Simulation summary

r2SCAN ΔSCF on r2SCAN+rVV10 geometries gives a surface O atom (bonded to 2 Hf, and to Sn of the adsorbate; accepting an H bond from O; 0.6 Å below the adsorbate-free surface's top heavy atom) beside intact adsorbed SnCl4 on hydroxylated ($\bar{1}$11) surface of monoclinic HfO$_2$ with 2.3 terminal and 2.3 bridging OH groups per nm² (at a coverage of 0.76/nm²) (remark: its lab check passed, but had no case like this; a bond of the surface opens) a core-level O 1s binding energy (from the vacuum level of the adsorbate-free surface, calibrated to one measured line) of 535.90 eV, a core-level O 1s binding-energy shift (relative to the substrate's own line) of 0.70 eV, an initial-state part of the O 1s shift (relative to the substrate's own line) of 0.69 eV and a final-state (screening) part of the O 1s shift (relative to the substrate's own line) of 0.01 eV.

HISS gives an O dangling bond (backed by one Si) near the interface of SiO2 on Si0.75Ge0.25(110) strained to Si (5.7 Å into the amorphous SiO2 from interface 1, total charge 0, reaction: O-H + H′2 → O-H′ + HH′) (remark: one path at one site in one model; the same calculation in HSE06 missed its lab check) an energy of the initial state relative to the neutral passivated site alone and H2 in the gas of 0.06 eV, an energy of the transition state relative to the neutral passivated site alone and H2 in the gas of 3.05 eV and an energy of the final state relative to the neutral passivated site alone and H2 in the gas of 0.06 eV.

HSE06 on r2SCAN+rVV10 geometries predicts that polar orthorhombic (Pca21) Hf$_{0.5}$Zr$_{0.5}$O$_2$ with Y on 12.5% of the cation sites and compensating vacancies on 3.12% of the O sites ((111) film, 0% biaxial strain, Hf$_{14}$Zr$_{14}$Y$_4$O$_{62}$ SQS cell, homogeneous polarization switching via the tetragonal phase) (remark: not checked against measurements; the reversed state isn't stable) has a barrier to reach the tetragonal phase of 19.3 meV per formula unit.

harmonic transition-state theory on optB88-vdW//rev-vdW-DF2 predicts that hydrogen transfer from cyclo[C(CH$_3$)(NCH$_3$)N(CH$_3$)SiH$_2$]* to the Ni/Si-terminated NiSi(010) surface (axes b < a < c), giving cyclo[C(CH$_3$)(NCH$_3$)N(CH$_3$)SiH]* + H* (remark: the same calculation in rev-vdW-DF2 missed its lab check on barriers; no saddle, as the path falls straight to the products) has a log10 of the backward rate constant in s⁻¹ (300 °C, per site at unit coverages) of 7.6.